Calculated properties

| compound | symmetry | theory | result |
|---|---|---|---|
| Be4PTe2I | I-42m | r²SCAN+rVV10 | shear elastic modulus 41 GPa; tensile modulus 99 GPa |
| rhombohedral Ag<sub>3</sub>BS<sub>3</sub> | R3c, No. 161 | r2SCAN meta-GGA | E<sub>f</sub> -0.24 eV atom⁻¹ |